DFT results

- amorphous indium zinc oxide with an atomic In:Zn ratio of 1:2, Zn atom (bonded to 4 O; 2.98 Å from the defect) at an O vacancy (charge +2; the missing O was bonded to 1 In and 3 Zn; nearest metals Zn at 1.9 Å, Zn at 2.3 Å, In at 2.3 Å, Zn at 2.6 Å and Zn at 2.9 Å): HSE06 on r2SCAN geometries (remark: such values missed their lab check; a learned potential made the glass) ⁶⁷Zn quadrupole coupling constant (C_Q) -18.6 MHz
- amorphous Ga-Zn oxide (Ga:Zn = 1:5), Zn atom (bonded to 4 O; 3.35 Å from the defect) at interstitial H (charge -1; as H on metal; nearest metals Zn at 1.7 Å, Ga at 1.8 Å, Zn at 2.2 Å, Zn at 3.0 Å and Zn at 3.1 Å): r2SCAN meta-GGA (remark: such values missed their lab check; a learned potential made the glass; usually not the lowest form at this charge) ⁶⁷Zn quadrupole coupling constant (C_Q) 12.2 MHz, electric field gradient asymmetry parameter 0.65
- non-crystalline InGaZnO4, Zn atom (neighbours O at 1.92, 1.95 and 2.16 Å; H at 1.58 Å; nearest metal Ga at 2.84 Å; 1.58 Å from the defect) at an O vacancy holding one H (charge -1; as H on metal; the missing O was bonded to 2 Ga and 1 Zn; nearest metals Ga at 1.5 Å, Ga at 1.5 Å, Zn at 2.0 Å, Zn at 3.8 Å and In at 3.8 Å): HSE06 on r2SCAN geometries (remark: such values missed their lab check; a learned potential made the glass; metals trap two of the electrons, and in HSE06 such forms are almost never as stable as charge +1) ⁶⁷Zn quadrupole coupling constant (C_Q) 35.6 MHz, electric field gradient asymmetry parameter 0.42
- amorphous phase of In-Ga-Zn-O with 5:1:6 cation stoichiometry, Zn atom (bonded to 4 O; 2.74 Å from the defect) at interstitial H (charge -1; as H on metal; nearest metals In at 1.9 Å, In at 2.1 Å, Zn at 2.7 Å, Zn at 2.9 Å and In at 3.1 Å): LAK on r2SCAN geometries (remark: such values missed their lab check; a learned potential made the glass; usually not the lowest form at this charge) ⁶⁷Zn quadrupole coupling constant (C_Q) 16.7 MHz
- amorphous gallium zinc oxide with an atomic Ga:Zn ratio of 1:2, Zn atom (bonded to 4 O; 3.56 Å from the defect) at an O vacancy holding two H (charge +2; as one H on metal and a hydroxyl; the missing O was bonded to 1 Ga and 3 Zn; nearest metals Zn at 1.7 Å, Zn at 2.0 Å, Zn at 2.9 Å, Ga at 3.0 Å and Zn at 3.1 Å): r2SCAN meta-GGA (remark: such values missed their lab check; a learned potential made the glass; includes a lasting rearrangement of the glass; the sign means little, as η is near 1) ⁶⁷Zn quadrupole coupling constant (C_Q) 18.2 MHz, electric field gradient asymmetry parameter 0.90
- amorphous In-Zn oxide (In:Zn = 1:5), Zn atom (bonded to 4 O; to 5 O without the defect; 2.95 Å from the defect) at interstitial H (charge -1; as H on metal; nearest metals Zn at 1.7 Å, In at 1.9 Å, In at 2.8 Å, Zn at 2.8 Å and Zn at 2.9 Å): HSE06 on r2SCAN geometries (remark: such values missed their lab check; a learned potential made the glass; usually not the lowest form at this charge) ⁶⁷Zn quadrupole coupling constant (C_Q) 19.0 MHz
- amorphous indium zinc oxide with an atomic In:Zn ratio of 1:1, Zn atom (bonded to 5 O; to 4 O without the defect; 3.86 Å from the defect) at an O vacancy (charge +2; the missing O was bonded to 4 In; nearest metals In at 2.3 Å, In at 2.5 Å, In at 2.7 Å, In at 2.8 Å and Zn at 3.1 Å): LAK on r2SCAN geometries (remark: such values missed their lab check; a learned potential made the glass; includes a lasting rearrangement of the glass) ⁶⁷Zn quadrupole coupling constant (C_Q) -21.3 MHz
- amorphous gallium zinc oxide with an atomic Ga:Zn ratio of 2:1, Zn atom (neighbours O at 1.93, 1.96 and 2.00 Å; H at 1.65 Å; nearest metal Ga at 2.81 Å; 1.65 Å from the defect) at interstitial H (charge -1; as H on metal; nearest metals Zn at 1.7 Å, Ga at 1.7 Å, Ga at 2.8 Å, Ga at 3.0 Å and Ga at 3.4 Å): HSE06 on r2SCAN geometries (remark: such values missed their lab check; a learned potential made the glass; usually not the lowest form at this charge) ⁶⁷Zn quadrupole coupling constant (C_Q) 12.3 MHz, electric field gradient asymmetry parameter 0.72
- amorphous phase of In-Ga-Zn-O with 1:3:6 cation stoichiometry, Zn atom (bonded to 4 O; 3.33 Å from the defect) at an O vacancy with one H 3.6 Å away (charge -1; as H on metal; the missing O was bonded to 4 Zn; the metals nearest to the vacant site are Zn at 1.6 Å, In at 1.6 Å, Zn at 1.9 Å, Zn at 3.3 Å and Zn at 3.5 Å): HSE06 on r2SCAN geometries (remark: such values missed their lab check; a learned potential made the glass; metals trap two of the electrons, and in HSE06 such forms are almost never as stable as charge +1; the sign means little, as η is near 1) ⁶⁷Zn quadrupole coupling constant (C_Q) -28.6 MHz
- amorphous gallium zinc oxide with an atomic Ga:Zn ratio of 1:1, Zn atom (bonded to 4 O; 3.20 Å from the defect) at interstitial H (charge +1; as a hydroxyl; nearest metals Ga at 2.4 Å, Zn at 2.6 Å, Zn at 2.6 Å, Ga at 2.6 Å and Zn at 2.7 Å): HSE06 on r2SCAN geometries (remark: such values missed their lab check; a learned potential made the glass) ⁶⁷Zn quadrupole coupling constant (C_Q) 22.3 MHz
- amorphous indium zinc oxide with an atomic In:Zn ratio of 2:1, Zn atom (bonded to 4 O; to 5 O without the defect; 2.34 Å from the defect) at an O vacancy (charge 0; the missing O was bonded to 3 In and 1 Zn; nearest metals In at 1.7 Å, In at 2.2 Å, Zn at 2.3 Å, In at 2.7 Å and Zn at 3.4 Å): r2SCAN meta-GGA (remark: such values missed their lab check; a learned potential made the glass; it may ionize in a larger cell) ⁶⁷Zn quadrupole coupling constant (C_Q) 28.0 MHz, electric field gradient asymmetry parameter 0.59
- amorphous indium zinc oxide with an atomic In:Zn ratio of 1:3, Zn atom (bonded to 4 O; 2.85 Å from the defect) at an O vacancy holding one H (charge +1; as H on metal; the missing O was bonded to 1 In and 3 Zn; nearest metals Zn at 1.8 Å, In at 2.1 Å, Zn at 2.5 Å, Zn at 2.6 Å and Zn at 2.9 Å): HSE06 on r2SCAN geometries (remark: such values missed their lab check; a learned potential made the glass) ⁶⁷Zn quadrupole coupling constant (C_Q) 30.6 MHz